Simulation summary

baddeleyite-type HfO2, N substituting for O, on the O site with 4 Hf neighbours at a mean 2.20 Å, net spin 1 μB at charge 0 and 0 μB at charge -1, in a metastable form at charge 0 by HISS (remark: one charge is never the lowest (negative U); this method missed its lab check) → trap level E_t − E_v (0/-1) 2.09 eV, trap depth E_c − E_t (0/-1) 4.48 eV
Se-substitutional Ni in freestanding ML 2H-WSe2 by r²SCAN+rVV10+SOC (remark: such values missed their lab check) → trap level E_t − E_v (0/-1) 1.35 eV, trap depth E_c − E_t (0/-1) 0.06 eV, ε(0/-1) − E_vac -3.74 eV
alpha-Al2O3 (R-3c), Ir substituting for Al, net spin 3 μB at charge +3 and 2 μB at charge +2 by r²SCAN (remark: one charge would lose its carrier to a band; this method missed its lab check) → trap level E_t − E_v (+3/+2) -0.18 eV, trap depth E_c − E_t (+3/+2) 7.33 eV
Dy2O3 (Ia-3), C substituting for O by HSE (remark: a charge may not be stable; the host's gap may be too narrow; 4f levels left out) → trap level E_t − E_v (+1/0) 3.06 eV, trap depth E_c − E_t (+1/0) 2.41 eV
3C-SiC (F-43m), Rh substituting for Si, in its lowest form at each charge by HSE (remark: the spin is unsure; not checked against measurements) → trap level E_t − E_v (0/-1) 2.20 eV, ∂(ε(0/-1) − E_VBM)/∂P 7 meV/GPa, pressure coefficient of the (0/-1) transition level relative to the conduction band, as depth below the CBM -9 meV/GPa
beta-Si3N4, B–H defect pair (B_Si–H_i), net spin 1 μB at charge -1 and 0 μB at charge -2, in a metastable form at charge -1 by r²SCAN (remark: it has rearranged away from the named sites; one charge is never the lowest (negative U); the pair isn't bound at some charges; this method missed its lab check) → trap level E_t − E_v (-1/-2) 1.59 eV, trap depth E_c − E_t (-1/-2) 3.40 eV
an extra Sn atom in amorphous AlN, mean over cells' lowest sites by HSE06 on r²SCAN geometries (remark: not checked against measurements; a learned potential made the glass) → trap level E_t − E_v (+2/+1) 1.65 eV, trap level E_t − E_v (+1/0) 1.93 eV
GaN, Sn substituting for Ga by r²SCAN with HSE06 band edges + a hydrogenic model with r²SCAN's band mass (remark: the host's gap may be too narrow; this method missed its lab check) → trap level E_t − E_v (+1/0) 3.19 eV, trap depth E_c − E_t (+1/0) 0.03 eV
substitutional In on the Ge site in a freestanding puckered GeSe monolayer by rev-vdW-DF2 (remark: such values missed their lab check) → trap level E_t − E_v (+1/0) 0.07 eV, trap depth E_c − E_t (+1/0) 1.12 eV, ε(+1/0) − E_vac -4.64 eV, trap level E_t − E_v (0/-1) 0.43 eV, trap depth E_c − E_t (0/-1) 0.76 eV, ε(0/-1) − E_vac -4.29 eV
Si, In-vacancy complex (In_Si–Vac_Si), net spin 1 μB at charge 0 and 2 μB at charge -1 by HSE (remark: it has rearranged away from the named sites; the spin is unsure) → trap level E_t − E_v (0/-1) 0.59 eV, trap depth E_c − E_t (0/-1) 0.55 eV
carbon interstitial embedded in the layer of an unsupported 2H-MoS2 monolayer by r²SCAN+rVV10 (remark: the same atoms are lower as another defect; such values missed their lab check) → trap level E_t − E_v (+2/+1) 0.24 eV, trap depth E_c − E_t (+2/+1) 1.53 eV, ε(+2/+1) − E_vac -5.92 eV, trap level E_t − E_v (+1/0) 0.09 eV, trap depth E_c − E_t (+1/0) 1.68 eV, ε(+1/0) − E_vac -6.07 eV
tetragonal BaTiO3 (P4mm), Cr substituting for Ba by DD-RSH-CAM (remark: the perfect host is probably unstable at 0 K; less sure for a partly filled d or f shell; this method missed its lab check) → trap level E_t − E_v (+3/+1) 1.23 eV, trap depth E_c − E_t (+3/+1) 3.13 eV, trap level E_t − E_v (+1/0) 2.57 eV, trap depth E_c − E_t (+1/0) 1.79 eV